Computed values

γ-nickel
functional: GGA-PBE
DOS near E<sub>F</sub> (about ±0.4 eV): 1.470 states/eV per atom
spin polarization P close to the Fermi level: -67.82 %
maximum site-projected spin moment: 0.697 μB
lab value: ordered moment = 0.6 μB (fcc, for Ni, 0 K, neutron diffraction)

tetragonal Au<sub>3</sub>CuIn<sub>2</sub> [P4mm], Ag<sub>Au</sub> center (next to 1 Au, 4 Cu and 5 In), 1 in 12
functional: r2SCAN meta-GGA
a-axis lattice constant: 3.594 Å
unit-cell edge length c: 8.506 Å
mean distance between the dopant and its 10 nearest neighbours: 2.878 Å
relative change in mean atomic volume: 0.142 %

orthorhombic In<sub>5</sub>AlSb<sub>6</sub> [Pmm2], In<sub>Sb</sub>[0] center (site 3 of 4), 24-atom cell
functional: GGA-PBEsol
remark: doubtful
M<sub>tot</sub> per cell: 0.189 μB
maximum site-projected spin moment: 0.014 μB

GaNbC2 [P63mc], neutral Ga-on-Nb antisite, 32-atom cell, from the pure elements
functional: PW91
remark: doubtful: it includes the strain energy of another functional's geometry
defect formation energy: 3.01 eV

SnGe [F-43m]
functional: GGA-PBEsol
formation enthalpy: 0.03 eV per atom

rhombohedral In<sub>2</sub>Ga<sub>2</sub>AlAs<sub>5</sub> [R3m], (11-20) surface, 8.2 Å film
functional: GGA-PBEsol
calculated band-gap energy: 1.04 eV

CuAu-I AlGaAs<sub>2</sub>
functional: r2SCAN meta-GGA
atomic volume: 22.9 Å3/atom

orthorhombic Cd<sub>3</sub>SSe<sub>2</sub> [Imm2]
functional: Stillinger-Weber (force field)
atomic volume: 26.7 Å3/atom